| crystal | space group | theory | result |
|---|---|---|---|
| tetragonal La2Ir3CuSb4 | P-4m2, no. 115 | r2SCAN meta-GGA | mean interband ε2 from 800 to 2500 nm 25 |
| monoclinic KAg2PSeS3 | Cm, no. 8 | r2SCAN meta-GGA | energy above hull 4 meV/atom; cohesive energy 3.24 eV/atom; density 4.07 g/cm³ |